Formula; System; Theory; Remark; lg(k/s⁻¹) for the reaction starting from the adsorbed state, 250 °C
amorphous Ta2O5 film surface with an areal OH density of 4.7/nm²; "reaction BuSH → SBu* + H* (by S-H scission; BuSH = butanethiol), 1.27 nm² periodic slab, gas held at 10 Pa"; transition-state theory on rev-vdW-DF2//r2SCAN+rVV10; "this method missed its lab check on sticking probabilities; one patch of a glass that a learned potential made; the slab has a lower form; with estimated vibrations"; 5.8